[r²SCAN] midway position of the rigid shift by 1/6[11-2] across (111) in a random face-centred cubic Ag0.75Cu0.25 alloy, no segregation (remark: not checked against measurements): generalized stacking fault energy = 94.7 mJ/m²
[r²SCAN] midway position of the rigid shift by 1/6[11-2] across (111) in a random face-centred cubic Cu0.917Ga0.083 alloy, no segregation (remark: not checked against measurements): generalized stacking fault energy = 156 mJ/m²